First-principles data

r2SCAN+rVV10 gives an adatom of Zr on free-standing monolayer 2H-WS2 (remark: such values missed their lab check) a transition level above valence band (+2/+1) of 0.10 eV, a transition level below conduction band (+2/+1) of 1.87 eV and a transition level relative to the vacuum level (+2/+1) of -5.85 eV.